With rev-vdW-DF2, we obtain for Ti(N(CH3)2)3Cp adsorbed on N/Ti-terminated TiN(100) a minimum bond length from adsorbed-species nitrogen to surface titanium of 2.35 Å and a largest Ti-N bond length inside the adsorbate of 2.26 Å.